DFT results

- TiPdNi4 (F-43m, #216), -2.4% uniaxial strain along [001]: PET-OMat-S (machine-learned potential) energy relative to the unstrained cell 4.878 meV/atom, uniaxial stress, positive in tension -5.328 GPa
- bcc Fe (Im-3m, #229): LDA magnetic moment 2.0 μB/atom [lab value: saturation moment per atom 2.22 μB (from saturation magnetisation)]
- La4Zn3 (R-3, #148): PBEsol bulk modulus 46 GPa
- NaBaCdSb (P-43m): SevenNet-0 (machine-learned potential) volume 34 Å³/atom
- RuIr3 (Pm-3m, #221): HSE03 computed band gap 0.0 eV
- ZrSi3CGe3 (P3m1, #156): GFN1-xTB (tight binding) bulk modulus 88 GPa
- CsHSb2MoO9 (P2_1/c, #14): r2SCAN+rVV10 (remark: doubtful: it includes the strain energy of another functional's geometry) formation energy -1.7 eV/atom
- RbKNaCuF6 (F-43m, #216): r²SCAN magnetic moment 0.2 μB/atom
- In3Ga4P6As (Cm, #8): optB88-vdW electron effective mass 0.07 m_e
- BaAg2Pd (Cmcm): TPSS computed band gap 0.0 eV
- AgZn5 (P-62m, #189): SOGGA volume 14 Å³/atom
- cubic perovskite LaGaO3: rSCAN electron effective mass 0.62 m_e
- LiHS (Pmc2_1, #26): DD-r2SCANH computed band gap 6.0 eV
- CuO (P42/mmc), +2.25% biaxial strain in the (110) plane, other dimensions held: PET-OMAD-S (machine-learned potential) energy relative to the unstrained cell 12.07 meV/atom, mean in-plane stress, positive in tension 7.667 GPa
- SiF4 (C2/c, #15): r2SCAN+rVV10 electron effective mass 0.62 m_e
- Sr3Ge2O7 (I4/mmm, #139), -3% uniaxial strain along [110]: rigid-ion Morse (force field) volume 12 Å³/atom